Computed values

PW91 predicts that BaNi2As2O8 in R-3, rhombohedral (at the lattice parameters of BaNi2P2O8) has a net spin moment of 0.00 Bohr magnetons per atom.

PBE+D3(BJ) gives InB5N6 in R32, rhombohedral a D_calc of 3.474 g cm⁻³, a mean NN distance of 1.518 Å, a length of lattice vector a of 4.651 Å, a c-axis length of 19.36 Å and an average nearest-neighbor distance at the 3-coordinate In site of 1.940 Å.

PBEsol gives MgHg2ZnSe4 in I-42m a D_calc of 6.317 g cm⁻³, a mean NN distance of 2.550 Å, a length of lattice vector a of 5.926 Å and a c-axis length of 24.15 Å.

PBE predicts that MgTiHg6 in P-6m2 has an atomic volume of 21.7 Å³/atom.

LDA predicts that CdI2-type TiTe2 (remark: without LO-TO splitting) has a highest optical phonon frequency at Γ of 279 cm^-1.

GFN1-xTB (tight binding) predicts that Al8P3As5 in P2 has a G_H of 32.33 GPa, a Hill-averaged Young's modulus of 83.81 GPa, a VRH Poisson's ratio of 0.296, a Vickers hardness predicted by an empirical model of 4.881 GPa, a longitudinal wave velocity of the polycrystalline aggregate of 5.817 km s⁻¹ and a transverse elastic wave velocity in the polycrystal of 3.129 km s⁻¹.

PW91 predicts that 4H-Ge (-1% equibiaxial strain in (0001)) has a min. optical phonon freq. at Γ (imag. as negative) of 46.84 cm^-1.

PBEsol gives perovskite CsCdF3 an electron band mass of 0.40 m0.